DFT results

[DFT (PBEsol)] RbKCu4Cl4I2 (Pm), +4.5% biaxial strain in the (100) plane, other dimensions held: CBM effective mass = 0.37 mₑ
[PBEsol+D3] CSe2 (P4_2/mnm), [110]–[001] shear strain: +1.5%: CBM effective mass = 0.83 mₑ
[r²SCAN+rVV10] SnSi4O9 (C2), at p = 3 GPa (remark: doubtful): CBM effective mass = 1.39 mₑ
[vdW-DF3-opt1] C4Cl6 (C2/m), at p = 1.5 GPa (remark: doubtful): CBM effective mass = 1.16 mₑ
[MS1] C4H5NO3 (P2_12_12_1), at p = 4 GPa (remark: doubtful): CBM effective mass = 5.61 mₑ
[r2SCAN meta-GGA] Al3B2As5 (Imm2), on the lattice of Ga3B2As5: CBM effective mass = 0.31 mₑ
[mBEEF] Sc4In3N7 (I4/mmm), at 3 GPa: CBM effective mass = 0.37 mₑ
[PBEsol+D3] CO2 (P4_2/mnm), at p = 1.5 GPa: CBM effective mass = 0.81 mₑ
[r²SCAN+D3(BJ)] C20H14N2 (P-1), at 3 GPa: CBM effective mass = 2.16 mₑ
[HSE06 hybrid DFT] LuTaSe4 (P2/c), [001]–[010] shear strain: +1.8%: CBM effective mass = 1.13 mₑ
[LAK] BaAl2Zr2O8 (P-3): CBM effective mass = 0.54 mₑ
[BLYP] Ba3As2S8 (P-3m1), (0001)-plane biaxial strain: -1.5%: CBM effective mass = 0.38 mₑ
[MGGAC] Pb2Hf2ZrO8 (C2/m), at p = 20 GPa (remark: doubtful): CBM effective mass = 1.18 mₑ
[DFT (PBEsol)] 3R delafossite YCuO2, (0001)-plane biaxial strain: +1%: CBM effective mass = 0.65 mₑ
[r²SCAN+D3(BJ)] ScSF (Pmmn): CBM effective mass = 2.10 mₑ
[DFT (PBEsol)] ZnAlNO (Pmc2_1): CBM effective mass = 0.25 mₑ
[DFT (PBEsol)] Cd3AsCl2Br (Pm): CBM effective mass = 0.15 mₑ
[DFT (PBEsol)] Bi2Si3O9 (P6_3/m), (10-10)-plane biaxial strain: +1.5%: CBM effective mass = 0.79 mₑ
[r²SCAN+rVV10] SrCaZr3O8 (Cm): CBM effective mass = 1.17 mₑ
[vdW-DF-C09] LaLuO3 (P3m1): CBM effective mass = 1.12 mₑ
[rVV10] Ga2Te5 (C2/c): CBM effective mass = 0.31 mₑ
[mBJ] CaBi2O6 (P-31m), (10-10) in-plane biaxial strain of +1%, no out-of-plane cell relaxation: CBM effective mass = 0.57 mₑ
[DFT (PBEsol)] Cd5ZnSe3Te3 (P3m1) (remark: doubtful: the gap is so narrow that the bands may be inverted): CBM effective mass = 0.05 mₑ
[revTPSS] 21R-SiC (R3m): CBM effective mass = 0.49 mₑ [experiment: SiC (phase not stated): electron mass 0.6 m_e (mean value)]